Simulation summary

| Compound | Space group | Case | Functional | Mean electron effective mass [electron masses] |
|---|---|---|---|---|
| ordered ZnS₀.₅Se₀.₅ | P3m1, trigonal | (0001) in-plane biaxial strain of -3.6%, no out-of-plane cell relaxation | GGA-PBEsol | 0.15 |